strontium nitride (SrN2) (I4/mmm) by HSE06 => formation energy -0.4 eV per atom
lithium copper zirconium sulfide (LiCu3ZrS4) (P-43m) by r²SCAN => calculated band-gap energy 2.2 eV
CaCO3 (Pna21) by r²SCAN => total magnetic moment per atom 0.0 μ_B/atom
Fe4Co3Ni intermetallic (R-3m) by r²SCAN => calculated band-gap energy 0.0 eV
Li4ScMgBi3 intermetallic (R3m) by HSE06 => calculated band-gap energy 0.4 eV
Tl4BaSI4 (I4/mmm) by HSE06 => calculated E_g (direct) 2.56 eV
indium chloride (InCl) (Cmcm) by G0W0 from r²SCAN, before the exciton => calculated QP gap E_g (G₀W₀, no e–h interaction) 2.14 eV
cesium molybdenum selenide (Cs3Mo3Se4) (P6_3/m) by the learned potential PET-MAD, at its own relaxed structure and not DFT's => equilibrium volume predicted by a machine-learned interatomic potential 34.33 Å³ per atom, formation energy (MLIP relaxation, no DFT) -0.952 eV per atom, energy above hull (E_hull) from relaxation with only a machine learning interatomic potential 47 meV/atom
WI2Cl4 (C2/m) by HSEsol => calculated band-gap energy 1.1 eV
calcium hafnium nitride (CaHfN2) (P4/nmm) by HSE06 => calculated E_g (direct) 2.89 eV, theoretical density 6.51 g/cm^3
AgAsO3 (R-3) by r²SCAN => formation energy -1.0 eV per atom
RuO(PO4) (C2/c) by r²SCAN => formation energy -1.7 eV per atom
Ba2AgBi intermetallic (Fm-3m) by HSE06 => calculated band-gap energy 0.3 eV
potassium gadolinium uranium oxide (K2GdUO6) (Fm-3m) by r²SCAN+U => total magnetic moment per atom 0.6 μ_B/atom
strontium nickel niobium oxide (Sr2NiNbO6) (P4/m) by r²SCAN => formation energy -2.7 eV per atom
YNiSi3 (Cmmm) by r²SCAN => Fermi-level density of states projected onto silicon p orbitals 0.087 per eV per atom of any kind
Sr2MgMn2Sb2O2 (I4/mmm) by r²SCAN => formation energy -1.7 eV per atom
manganese rhenium fluoride (MnReF6) (R-3) by r²SCAN => anisotropy field μ0H_A (self-consistent r2SCAN) -67.7 T, magnetic hardness parameter κ (self-consistent r2SCAN) 0.00, theoretical limit of the maximum energy product (self-consistent r2SCAN) 0 kJ/m³, magnetisation μ_0M computed with the r²SCAN functional 0.21 T
mercury platinum oxide (HgPtO2) (P2_1/c), nonmagnetic calculation by r²SCAN+D4 => theoretical density 11.98 g/cm^3
B2 TaW by PBE => calculated band-gap energy 0.0 eV
magnesium nickel cobalt oxide (Mg2NiCo2O5) (P-1) by r²SCAN+U => formation energy -2.0 eV per atom
Rb3KS2 (P42/mcm), start: HSE06 by G0W0 from HSE06 => lowest direct QP gap from one-shot GW starting from HSE06 4.22 eV, minimum direct gap minus fundamental gap (G0W0 on HSE06) 0.00 eV
antifluorite Mg2C by r²SCAN+rVV10 => shear modulus 90 GPa, tensile modulus 207 GPa
indium gallium telluride (InGaTe2) (C2/m) by r²SCANh => formation energy -0.5 eV per atom